Calculated properties

Au5Pt2Ba12 (C2/m)
functional: DFT (r2SCAN)
total spin mag. moment incl. SO coupling: 0.54 μB per formula unit

Au4Mg4Ba (P4_2/nmc)
functional: DFT (r2SCAN)
minimum Mg–Au interatomic distance: 2.72 Å
minimum Ba–Au interatomic distance: 3.49 Å

La8RuIn2 (C2/m)
functional: DFT (r2SCAN)
In quadrupolar coupling constant C_Q (absolute value): 95.7 MHz
highest pure quadrupole resonance frequency of indium: 14.6 MHz

BiTi (P6_3/mmc)
functional: DFT (r2SCAN)
reflectance at 450 nm: 45 %
reflectance at 550 nm: 48 %
reflectance at 633 nm: 47 %
reflectance at 650 nm: 47 %

Sr2FeP3O12 (C2/c)
functional: r2SCAN+U
minimum P–O interatomic distance: 1.53 Å
minimum Fe–O interatomic distance: 1.96 Å
minimum Sr–O interatomic distance: 2.45 Å

NiKCs2F6 (I4/mmm)
functional: r2SCAN+SOC
spin magnetisation: 0.07 T

Pt12Hf3Sc (P4/mmm)
functional: DFT (r2SCAN)
worst-axis ρ_0λ: 31.3 ×10⁻¹⁶ Ω m²

Zn2Ni4Sr3 (C2/m)
functional: DFT (r2SCAN)
stiffness coefficient c11: 90.0 GPa
stiffness coefficient c12: 29.0 GPa
stiffness coefficient c13: 29.2 GPa
stiffness coefficient c22: 120 GPa
stiffness coefficient c23: 37.7 GPa
stiffness coefficient c33: 73.6 GPa

MnNiZn2 (I4/mmm)
functional: r2SCAN+SOC
spin magnetisation: 0.91 T

hexaindium heptasulfide (P2_1/m)
functional: r2SCAN shifted to the HSE06 gap
n (λ = 589 nm, E at 39° to a): 3.19
index of refraction for b-polarized light (589 nm): 3.27
refractive index at 27° from [001] at a wavelength of 589 nm: 3.42

PtRhLa4Br2 (P2/m)
functional: r2SCAN+rVV10
ε″ (interband, 0.5 eV): 27
ε″ (interband, 0.75 eV): 24
ε″ (interband, 1 eV): 18
ε″ (interband, 1.25 eV): 11
ε″ (interband, 1.5 eV): 13
ε″ (interband, 2 eV): 6.1

RhHf3Ge3 (C2/m)
functional: DFT (r2SCAN)
formation energy: -0.76 eV per atom